Computed values

HNMe2 adsorbed on Si(111), with one F on each top Si atom, molecular adsorbate, areal density 0.87 nm⁻² by RPBE-D3//r²SCAN+rVV10 (remark: not checked against measurements; an idealized termination) → adsorption energy E_ads (negative = exothermic) -0.38 eV
V interstitial in a-Ta4N, inserted into the largest voids, then relaxed, average over sites by DFT (r2SCAN) (remark: a learned potential made the glass) → Bader charge of V at rest 0.35 e, Bader volume of V at its equilibrium site 11.9 Å3, V magmom, relaxed site 0 Bohr magnetons, nearest-neighbour distance from V at its equilibrium position 2.18 angstrom
interstitial O near the a-Al2O3/a-In3GaZn2O8 interface, 2.4 Å inside amorphous In3GaZn2O8 from interface 1, 2×Ga + 1×O bonding in charge state +2, 2×Ga + 1×Zn in charge state -2 by DFT (r2SCAN) (remark: one site in one model; the defect moves or rebonds away from this site; not converged with the cell's size; its depth differs with its charge; the same calculation in HSE06 missed its lab check) → effective U for charge state -1 -0.78 eV
zinc-blende GaP, Mg–Zn defect pair (Mg_Ga–Zn_Ga), charge -1, spin 1/2, about Cs symmetry, nucleus: P with 4 Ga at 2.36 to 2.37 Å, 7.54 Å from the atom with the most spin by r²SCAN on HSE06 geometries (remark: probably depends on the cell's size) → net unpaired spin inside the atomic Voronoi polyhedron 0.030 electrons
a free-standing (10-10) film of 10 cation layers cut from α (corundum, R-3c) Ga2O3, indexed on a 5.0 × 5.0 × 13.4 Å cell, with 7 H2O taken up on each face per 67 Å² cell by r²SCAN on r²SCAN+rVV10 geometries (remark: not checked against measurements) → energy above bulk β (C2/m) plus free H2O at 0 K -72.9 meV per cation, parent-phase energy relative to β (C2/m) 28.6 meV per cation
Ga-site vacancy close to the HfO2/GaAs(110) interface, depth 7.1 Å in GaAs from interface 2, the lower (110) GaAs face in contact with HfO2, bonded to 4 As by hybrid DFT (HSE06) (remark: one site in one model; a metastable level; the defect moves or rebonds away from this site; this method missed its lab check) → energy from the 0/-1 transition level up to the amorphous HfO2 CBM 2.29 eV
fragmentation of adsorbed SiH4 into adsorbed SiH3 and one hydrogen adatom on the Si-terminated (112) face of tetragonal WSi2 with silicon predeposited at an areal density of 7.2 atoms/nm², surface cell area 1.24 nm² by harmonic transition-state theory on r²SCAN+rVV10//rev-vdW-DF2 (remark: the same calculation in rev-vdW-DF2 missed its lab check on clean surfaces' barriers) → base-10 logarithm of the forward reaction rate constant in s⁻¹ at 200 °C 4.3, base-10 logarithm of the forward reaction rate constant in s⁻¹ at 300 °C 5.4, base-10 logarithm of the forward reaction rate constant in s⁻¹ at 400 °C 6.2, log₁₀ of the surface reaction probability per collision from the gas phase at 300 °C -6.3
Al3Y [P63/mmc], Y lattice sites left vacant at random, 6.2 defects per 100 lattice sites, i.e. 25% of the Y sublattice by DFT (PBEsol) (remark: a cell changed shape, which a film might not allow) → shortest Y–Y distance 3.91 angstrom, closest Y···Al contact 2.89 angstrom, shortest Al–Al distance 2.66 angstrom
fcc Ir Σ3(111)[1-10] symmetric tilt GB (coherent twin) with N solute, interstitial, 3.12 solute atoms/nm² by LAK + Landauer transport (remark: the same calculation in r2SCAN missed its lab check on pure metals' clean boundaries; may not be converged) → change in specific resistance relative to the clean grain boundary 0.243 fΩ m², ASR (area-specific resistance) 0.343 fΩ m², mean electron reflection probability 38.9 %, ballistic Landauer conductance per unit area 1.134 ×10¹⁵ S/m²
reaction HfH(cyclo[CCHCHCHCH])CpCl* → HfH(cyclo[CCHCHCHCH])Cl* + (Cp)* on Hf/N-terminated HfN(100) by harmonic transition-state theory on RPBE//rev-vdW-DF2 (remark: the barrier may be far too high, as the path may not begin at the reactant's lowest pose; the saddle is mainly another motion than the bond's breaking) → base-10 logarithm of the forward reaction rate constant in s⁻¹ at 200 °C 4.2, base-10 logarithm of the forward reaction rate constant in s⁻¹ at 300 °C 5.6, base-10 logarithm of the forward reaction rate constant in s⁻¹ at 400 °C 6.6, base-10 logarithm of the per-site reverse rate constant in s⁻¹ at 300 °C and unit coverages 3.4
HfO2/SiO2 bilayer on (110) silicon, O atom (bonded to 3 Hf at 2.06 to 2.12 Å; 2.8 Å from the defect's centre; 2.4 Å into the amorphous HfO2 from the SiO2/HfO2 interface nearest the channel's upper face) at an O vacancy (charge +2; 2.9 Å into the amorphous HfO2 from the SiO2/HfO2 interface nearest the channel's upper face) in a stack by HSE06 ΔSCF (remark: atoms' shifts narrowly missed their lab check; one small model of the interface; atoms move off their sites; the defect has rebonded away from its first site; includes this model's interface dipole) → O 1s BE shift vs. the mean BE inside defect-free a-SiO2 on the channel's top surface -0.85 eV
hexagonal GaN, Ge–Li defect pair (Ge_Ga–Li_Ga), charge 0, spin 1/2, about Cs symmetry, nucleus: Ga with 4 N at 1.93 to 1.95 Å, 1.94 Å from the atom with the most spin by r²SCAN on HSE06 geometries → ⁶⁹Ga quadrupolar coupling constant CQ 13.1 MHz, net unpaired spin inside the atomic Voronoi polyhedron -0.006 electrons
additional F atom in a-Ti42C17N41, single structural model, most stable position, neighboring titanium atoms at 2.06, 2.10 and 2.20 Å, no zero-point correction by PBEsol on rescaled r²SCAN geometries (remark: not checked against measurements; a site's energy may be too low, if the glass itself settled; a cell of the glass isn't fully settled; a most stable site has a host atom moved to another place, and a lower one may have been missed; a learned potential made the glass) → incorporation energy per atom at the most stable site (F2 gas reference) -4.50 eV
hexagonal BN, O–Si defect pair (O_N–Si_B), q=-2, site symmetry C1, expt. lattice by DFT (PBEsol) → defect bond length d_O-B (shortest) 1.362 angstrom
gas-phase reaction Si(CH3)3(N(CH3)2) + GeH4 → SiH(CH3)3 + GeH3N(CH3)2 by ωB97X-D3(BJ) → reaction entropy ΔSr (298 K, 1 bar) 19.0 J/(mol K), ΔZPVE from reactants to products 3.2 kJ/mol
hydroxylated m-ZrO2(-111) at a bridging OH coverage of 4.5 nm⁻², surface Zr atom (bonded to 6 O, and to C of the adsorbate; 1.2 Å below the adsorbate-free surface's top heavy atom) beside the adsorbed product of the step O-Zr(NMe2)3* → O-Zr(NMe2)(NMeCH2)* + HNMe2 (earlier: Zr(NMe2)4 binds at O-H and loses NMe2 as HNMe2), 0.75 nm⁻² coverage by r²SCAN on r²SCAN+rVV10 geometries (remark: the product may have lower forms) → atoms-in-molecules (AIM) charge on Zr in the ground state 2.60 e, Bader atomic charge q(Zr) in the core-hole final state, hole charge counted 2.58 e
nitrogen vacancy (V_N) in the vicinity of the HfO2/GaN(0001) interface, HfO2/GaN interface 1, gallium-polar (0001) orientation of the GaN, 1.5 Å into the GaN by TASK (remark: one site in one model; one charge is only metastable; the same calculation in HSE06 missed its lab check) → trap energy ET − EV for the -1/-2 transition, with respect to the GaN valence band 3.59 eV, trap energy ET − EV for the -1/-3 transition, with respect to the GaN valence band 3.48 eV, trap energy ET − EV for the -2/-3 transition, with respect to the GaN valence band 3.38 eV
argutite (GeO2), Rh replacing Ge (Rh_Ge), net spin moment: 2 μB for charge +1, 1 μB for charge 0 by HISS (remark: such values missed their lab check) → emission FWHM at 0 K for electron capture in charge state +1 0.58 eV
C [Fd-3m], Be on C's site, charge +1, 3 unpaired electrons, no free-carrier scattering by r²SCAN + T-matrix and Boltzmann transport (remark: this method missed its lab check on dopants that give free carriers; leaves out scattering by the defect's spin or reorientation) → threshold defect concentration (10% decrease in lattice thermal conductivity κ_lat, 300 K) 2.8e+18 cm^-3, threshold defect concentration (50% decrease in lattice thermal conductivity κ_lat, 300 K) 4.5e+19 cm^-3
rearranged form of fluorinated α-Al2O3(1-102), with terminal F and bridging F, after replacing 3.3 O per nm² by 2 F each, reaction O(surface) + 2 HF(g) → 2 F(surface) + H2O(g), 1.22 nm² surface cell by RPA@PBEsol//r²SCAN+rVV10 (remark: not checked against measurements; a rebuilt layer, which a real surface needn't reach) → mean energy change of the reaction on going from zero to this coverage -1.56 eV
o-HfO2 [Pca21], F–Sr defect pair (F_O–Sr_Hf), lowest-energy configuration for each charge state by DFT (r2SCAN) (remark: not checked against measurements) → relaxation volume ΔV_rel of the -3 charge state, Fermi energy at the valence band edge 16.4 Å3, relaxation volume at charge -3, Fermi level at the bottom of the conduction band 11.0 Å3, change in formation energy per unit tensile biaxial strain in the (001) plane for charge state -3 with the Fermi level at the valence band maximum -219 meV/%, formation energy strain slope, uniaxial tension ∥ [100], q = -3, EF − E_VBM = 0 -27 meV/%
surface reaction COH_ads → OH_ads + C_ads over Rh(100) by harmonic transition-state theory on rev-vdW-DF2 (remark: this method missed its lab check on barriers) → base-10 logarithm of the forward reaction rate constant in s⁻¹ at 200 °C 0.5, base-10 logarithm of the forward reaction rate constant in s⁻¹ at 300 °C 2.5, base-10 logarithm of the forward reaction rate constant in s⁻¹ at 400 °C 4.0, base-10 logarithm of the per-site reverse rate constant in s⁻¹ at 300 °C and unit coverages -0.5
Ir interstitial in a-Hf2Si2O5N2, charge: 0, configurational average over supercells by PBEsol on r²SCAN geometries (remark: not checked against measurements; a learned potential made the glass) → energy barrier to migrate 10 Å from the most stable site 2.81 eV
the gas-phase ligand exchange SnCl2 + SiH3N(CH3)2 → Sn(N(CH3)2)Cl + SiH3Cl by collision-limit rate theory on ωB97M-V//ωB97X-D3(BJ) (remark: not checked against measurements; no saddle was found, and the real rate may be far lower) → log₁₀ of the upper-bound fraction of reactive collisions at 100 °C (infinite-pressure limit) -5.5, log₁₀ of the upper-bound fraction of reactive collisions at 200 °C (infinite-pressure limit) -4.5, log₁₀ of the upper-bound fraction of reactive collisions at 300 °C (infinite-pressure limit) -3.9, log₁₀ of the upper-bound fraction of reactive collisions at 400 °C (infinite-pressure limit) -3.4